DFT (r2SCAN) run on La2CdMnO6 in R-3 finished: magnetic moment per atom = 0.3 μB/atom
revTPSS run on LaBiFe2O6 in R3, FM finished: magnetic moment per atom = 0.8 μB/atom
AM05 run on thortveitite-type Mn2P2O7 finished: magnetic moment per atom = 0.9 μB/atom
DFT (PBE) run on MnIr5In2B2 in P4/mbm finished: magnetic moment per atom = 0.0 μB/atom
DFT (PBEsol) run on HfNbCrN3 in P3m1, uniaxially strained by +2% along [0001] finished: magnetic moment per atom = 0.4 μB/atom
DFT (PBE) run on FeNi5 in P-3m1, uniaxially strained by +2.4% along [0001] finished: magnetic moment per atom = 0.9 μB/atom
DFT (PBE) run on NaLaVO4 in I4mm, FM finished: magnetic moment per atom = 0.1 μB/atom
DFT (PBEsol) run on BaFe2P2I2 in Immm, AFM stacking of FM (110) layers finished: magnetic moment per atom = 0.0 μB/atom
DFT (PBE) run on Hf2VS4Se2, 2D form finished: magnetic moment per atom = 0.1 μB/atom
r2SCAN+rVV10 run on Pb2FeBiO6 in Fm-3m, at p = 4 GPa finished: magnetic moment per atom = 0.5 μB/atom
DFT (PBE) run on WTi2CrN4 in P-3m1, constrained to the WMo2CrN4 lattice finished: magnetic moment per atom = 0.2 μB/atom
optB88-vdW run on HfVH3 in Cmcm finished: magnetic moment per atom = 0.1 μB/atom
DFT (PBEsol) run on ZrVSe4 in Pc finished: magnetic moment per atom = 0.2 μB/atom
PBE+rVV10L run on Co2PdPtNi2 in P3m1, +1.6% uniaxial strain along [0001] finished: magnetic moment per atom = 0.9 μB/atom
rSCAN run on FeSbO4 in Cmmm, +2.4% uniaxial strain along [010] finished: magnetic moment per atom = 0.0 μB/atom
DFT (LDA) run on NiAs-type CrTe, (11-20) in-plane biaxial strain of +2.4% finished: magnetic moment per atom = 1.8 μB/atom; vs experiment: unstrained CrTe (P63/mmc): saturation moment per atom = 1.2 μB
DFT (PBE) run on α-MnAs in P6_3/mmc finished: magnetic moment per atom = 1.5 μB/atom; vs experiment: saturation moment per atom = 1.7 μB (NiAs type, extrapolated to 0 K, magnetization)
AM05 run on C14 Laves phase TiFe2 in P6_3/mmc finished: magnetic moment per atom = 0.4 μB/atom
DFT (r2SCAN) run on Sr3Ti4Cr2O15 in C2 finished: magnetic moment per atom = 0.2 μB/atom
WC run on Co2VSi in Fm-3m finished: magnetic moment per atom = 0.7 μB/atom
PBE+U run on SrTlV2F11 in I4/m finished: magnetic moment per atom = 0.0 μB/atom
PBE+U run on Mn2GeMoO7 in Cm, ε_biax = -3% in the (001) plane, all other strains zero finished: magnetic moment per atom = 0.9 μB/atom
DFT (r2SCAN) run on NiB2O4F in P32 finished: magnetic moment per atom = 0.2 μB/atom
DFT (PBEsol) run on Ni, under uniaxial strain of +1.6% in the [001] direction, other dimensions fixed finished: magnetic moment per atom = 0.6 μB/atom; vs experiment: unstrained Ni (fcc, Fm-3m): saturation moment per atom = 0.616 μB (ground state, T = 0)
WC run on CdMnTe2 in P4/mmm (remark: not the ground state) finished: magnetic moment per atom = 1.2 μB/atom
DFT (LDA) run on Fe4Co3Pt in P4/mmm, on the lattice of Fe4Co3Ni finished: magnetic moment per atom = 2.0 μB/atom
PW91 run on FeCoNi6 in P4/mmm finished: magnetic moment per atom = 1.1 μB/atom
r2SCAN+rVV10 run on FeCoB2 in Pmn2_1 finished: magnetic moment per atom = 0.3 μB/atom
DFT (r2SCAN) run on KCa2V3O10 in P4/mmm finished: magnetic moment per atom = 0.0 μB/atom
DFT (r2SCAN) run on Sr4CrTaO8 in Cmmm finished: magnetic moment per atom = 0.0 μB/atom
PBE+U run on TlNaNiF4 in I4mm finished: magnetic moment per atom = 0.3 μB/atom
DFT (PBE) run on PdNi in R-3m, initially CuPt-type finished: magnetic moment per atom = 0.5 μB/atom